Calculated properties

With r2SCAN+rVV10, we obtain for PtSb2(PO4)2(P2O7)2 (R-3, no. 148) an energy of formation of -1.94 eV/atom.

With DFT-r2SCAN, we obtain for MgS (Pnma) an energy of formation of -1.62 eV/atom. In experiments on MgS (Fm-3m), the formation enthalpy is -346 kJ/mol (298.15 K).

Calculations on Li4Ag5CuCd4In10S24 (P-4, no. 81) with r2SCAN+rVV10 yield an energy of formation of -0.79 eV/atom.

Calculations on Cu3Cd2In3Si4S16 (P-4, no. 81) with DFT-r2SCAN yield an energy of formation of -0.72 eV/atom.

Calculations on CsNi3Ge4 (R-3m, no. 166) (nonmagnetic calculation) with r2SCAN+rVV10 yield an energy of formation of -0.19 eV/atom.

With DFT-r2SCAN, we obtain for La2AlN3 (C2/c, no. 15) an energy of formation of -1.58 eV/atom.

Calculations on La10Zn6O21 (Ima2) with r2SCAN+U yield an energy of formation of -3.05 eV/atom.

Calculations on Mg6Be6PbSn11P24 (C2, no. 5) with r2SCANh yield an energy of formation of -0.32 eV/atom.